Computed values

Q: What does r2SCAN+rVV10 give for the Cu monomer on Mo(110) with a quarter of the first-layer atoms replaced by W (remark: the added element's arrangement is assumed)?
A: The distance to the closest Mo atom at the transition state for the easiest surface hop is 2.48 Å, the Δz from the clean surface's topmost atom, at the saddle point of the hop with the lowest activation energy is 2.01 Å, the atoms-in-molecules (AIM) charge at the saddle point of the minimum-barrier hop is -0.20 e and the adatom local spin magnetic moment, magnitude, by Hirshfeld analysis at the saddle of the minimum-barrier hop is 0.00 μB.